DFT results

RuZrMo4N6 (space group P3m1), +2% uniaxial strain along [1-100]
functional: SevenNet-0 (machine-learned potential)
elastic strain energy: 1.935 meV per atom
uniaxial stress (tension positive): 4.118 GPa